{"formula": "Tl2MoO4 (thallium molybdate)", "sg": "C2, no. 5", "xc": "r2SCANh", "static dielectric constant κ": 19.7}
{"formula": "La4MgSi3O13", "sg": "P6_3, no. 173", "xc": "r²SCAN", "ρ_calc [g/cc]": 5.23, "energy relative to the most stable decomposition products [meV per atom]": -4, "atomisation energy per atom [eV atom⁻¹]": 6.75}
{"formula": "HfNbN", "sg": "P4/nmm, no. 129", "xc": "r²SCAN", "calculated energy band gap [eV]": 0.00}
{"formula": "Li4ScPd3", "sg": "P4mm, no. 99", "xc": "r²SCAN", "ρ_calc [g/cc]": 5.24, "energy relative to the most stable decomposition products [meV per atom]": 33, "atomisation energy per atom [eV atom⁻¹]": 3.30, "total density of states (TDOS) at EF [per eV per atom]": 0.30}
{"formula": "NaCuZrS3", "sg": "Cmcm", "xc": "r²SCAN", "bulk modulus [GPa]": 47}
{"formula": "BaCa2Y6O12", "sg": "P-6, no. 174", "xc": "PBE0", "average volume per atom [A^3/atom]": 14.5}
{"formula": "Ni3CuBe2", "sg": "P4/mmm", "case": "(110) surface, no spin", "xc": "r2SCAN+rVV10", "E_surf [J/m^2]": 2.75}
{"formula": "delafossite LuAgO2", "sg": "R-3m", "case": "temperature: 295", "xc": "Boltzmann equation in r2SCAN", "average lattice thermal conductivity at 295 K from the Boltzmann transport equation with r2SCAN [W/mK]": 12.56, "minimum principal component of κph(295 K) from the BTE at the r²SCAN level [W/mK]": 12.08, "highest-to-lowest directional ratio of lattice thermal conductivity κl at 295 K obtained by solving the BTE with r2SCAN force constants": 1.12, "average frequency-normalised phonon linewidth at 295 K (Boltzmann transport, r2SCAN) [%]": 2.18, "relative coherence contribution to the lattice thermal conductivity at 295 K (BTE, r2SCAN) [%]": 0.82}